gas-phase ion-pair formation e⁻ + PGMEA → CH3OCH2CH(O)CH3⁻ + CH3CO⁺ + e⁻, parent molecule: 1-methoxy-2-propyl acetate | B2GP-PLYP-D3(BJ)//ωB97X-D3(BJ) (remark: not checked against measurements) | thermochemical threshold energy at 0 K 9.18 eV
dissociative attachment of a free electron to NiOI (gas phase, products NiO⁻ and I) | CCSD(T)//ωB97X-D3(BJ) (remark: not checked against measurements; a ground state's spin is unsure) | thermochemical threshold energy at 0 K 0.65 eV
the gas-phase dissociative ionization e⁻ + In(NMe2)2 → In(NMe2) + NMe2⁺ + 2 e⁻ | ωB97M-V//ωB97X-D3(BJ) (remark: not checked against measurements; a ground state's spin is unsure; the ion is taken intact, though it has a lower isomer) | thermochemical threshold energy at 0 K 9.41 eV
gas-phase dissociative electron attachment e⁻ + InH2(NEtMe) → InH(NEtMe)⁻ + H | B2GP-PLYP-D3(BJ)//ωB97X-D3(BJ) (remark: not checked against measurements) | thermochemical threshold energy at 0 K 1.32 eV